Computed values

## amorphous InGaZnO4 of low density (4.75 g/cm³), Ga atom (with a share of the trapped electrons; neighbours O at 1.83, 1.88 and 1.93 Å; nearest metal Ga at 2.42 Å; 2.96 Å from the defect) at interstitial H (charge -1; as a hydroxyl; nearest metals Ga at 2.4 Å, Zn at 2.6 Å, In at 2.6 Å, Ga at 3.0 Å and Ga at 3.1 Å)
LAK on r2SCAN geometries results
remark: such values missed their lab check; a learned potential made the glass; metals trap two of the electrons, and in HSE06 such forms are almost never as stable as charge +1; includes a lasting rearrangement of the glass
quadrupole coupling C_Q of ⁷¹Ga: 24.6 MHz
field-gradient asymmetry η: 0.84